A neutral Ge vacancy in Ge3Si3N8 (space group P-6) (28-atom cell) was studied in PBE, where its total spin magnetic moment of the cell equals 3.955 μB and its largest atomic spin magnetic moment equals 0.322 μB.
A hafnium-for-lanthanum substitution in potassium lanthanum titanium oxide (KLaTi2O6) (space group P4/mmm) (1/4 substitution) was studied in PBEsol (remark: doubtful), where its total spin magnetic moment of the cell equals 0.251 μB and its largest atomic spin magnetic moment equals 0.029 μB.